First-principles data

N on As's site next to Si on Ga's site in zinc-blende GaAs in F-43m (charge -1, Cs symmetry, local vibrational mode: the highest of 5, shared by the defect's Si and N) was studied in DFT (r2SCAN), where its isotope shift of the harmonic wavenumber (¹⁵N in place of ¹⁴N at the defect's N) equals -20.8 cm-1 and its isotope shift of the harmonic wavenumber (³⁰Si in place of ²⁸Si at the defect's Si) equals -6.7 cm-1.